Calculated properties

ScRhGaAl₄ (space group No. 123) was studied in hybrid DFT (HSE06), where its bulk modulus equals 108 GPa.
Ti₂Nb₂SeS (space group No. 74) was studied in vdW-DF3-opt2, where its volume equals 17.5 Å³ per atom.
Within DFT-PBEsol, FrLiHgS₂ (space group No. 119) is found to have an elastic constant C13 of 17.36 GPa, an elastic constant C33 of 41.55 GPa, an elastic constant C44 of 14.97 GPa, a Poisson's ratio (Hill average) of 0.253, a longitudinal speed of sound in a polycrystal of 2.814 km/s and a transverse speed of sound in a polycrystal of 1.619 km/s.
Within r2SCAN+D3(BJ), Bi₄Se₃STe₂ (space group No. 6) is found to have a formation energy of -0.35 eV per atom.
TaNbRu₃ (space group No. 63) was studied in PET-OMat-S (machine-learned potential), where its volume equals 15.9 Å³ per atom.
SbAsP₆ (space group No. 146) was studied in r2SCAN-L, where its formation energy equals 0.09 eV per atom.
Within DFT (r2SCAN), ScBiS₃ (space group No. 161) is found to have a volume of 24.0 Å³ per atom.
Within MS2, ZnHg3SSeTe2 (space group Cm) (remark: doubtful: it includes the strain energy of another functional's geometry) is found to have an energy of mixing from Hg4SSeTe2 and Zn4SSeTe2 in the I-42m structure of 1.697 meV/atom.
LaTiTaO₆ (space group No. 163) was studied in G0W0+BSE (remark: doubtful), where its binding energy of the lowest direct exciton equals 0.837 eV, its energy of the lowest bright exciton equals 4.746 eV and its refractive index at 589 nm with excitons equals 2.197.
Within DD-r2SCANH, YSc₅WO₁₂ (space group No. 1) ((001) biaxial strain, ε∥ = +2%, ε⊥ = 0) is found to have a theoretical smallest direct gap of 5.459 eV.
Within DFT-PBEsol, NaPbSb (space group No. 129) is found to have a density of states within about 0.2 eV of the Fermi level of 0.201 states/eV per atom, a shear modulus (Hill average) of 2.31 GPa, a Young's modulus (Hill average) of 6.68 GPa, an elastic constant C11 of 24.39 GPa, an elastic constant C12 of 19.50 GPa and an elastic constant C13 of 18.46 GPa.
InGa₅Bi₆ (space group No. 156) (biaxially strained by -3% in the (0001) plane) was studied in DFT-PBEsol, where its volume equals 31.5 Å³ per atom.
InAl₄P₅ (space group No. 119) was studied in DFT (r2SCAN), where its volume equals 21.5 Å³ per atom.
CuPt₄ (space group No. 87) was studied in MACE-MPA-0 (machine-learned potential), where its lowest optical phonon at the zone centre (negative if imaginary) equals 82.44 cm⁻¹.
Within optB86b-vdW+U, Ba₂VO₄ (space group No. 139) (biaxially strained by +1% in the (100) plane) is found to have a largest spin moment on one atom of 0.984 μB.
Within hybrid DFT (HSE06), TiPtAl2 (space group Fm-3m) is found to have a theoretical band gap of 0.00 eV.